Compound & System & Theory & Remark & one-third of the trace of the ¹⁷O hyperfine tensor [MHz] & Smallest-magnitude ¹⁷O A-tensor principal component [MHz] & Principal ¹⁷O hyperfine coupling constant of intermediate magnitude [MHz] & ¹⁷O hyperfine principal value (largest in magnitude) [MHz] \\
\hline
InGaZnO$_4$ (amorphous) & O atom (neighbours Zn at 1.92 Å (which has 4 O), In at 2.09 Å (5 O), In at 2.13 Å (5 O); 2.6 Å from the defect) at an O vacancy (charge +1; the missing O was bonded to 2 In, 1 Ga and 1 Zn; nearest metals In at 1.8 Å, In at 2.1 Å, Ga at 2.1 Å, Zn at 2.7 Å and In at 3.1 Å) & LAK on r²SCAN geometries & not checked against measurements; a learned potential made the glass & -81.0 & -72.0 & -72.0 & -100 \\